Calculated properties

With PBEsol, we obtain for HfVO4 (space group Cmmm) (+3% biaxial strain in the (001) plane) a mean density of states in a window of roughly ±0.2 eV centred on E_F of 0.637 states/eV per atom, a spin polarization near E_F of 100 %, a largest atomic spin magnetic moment of 1.022 Bohr magnetons and an average in-plane stress (tensile positive) of 8.713 GPa.
With PBEsol, we obtain for HfTaCSi (space group R3m) (on the lattice of HfMoCSi) a mean density of states in a window of roughly ±0.2 eV centred on E_F of 0.693 states/eV per atom and an average Fermi velocity of 3.577 10⁵ m/s.